Computed values

formula, symmetry, system, theory, theoretical direct band gap [eV]
rhombohedral InAlPAs, "R3m, #160", "(11-20) face, 6.1 Å thick", hybrid DFT (HSE06), 1.221
In2AlAs3, P3m1, "(11-20) surface, 8.5 Å film", HSEsol, 1.688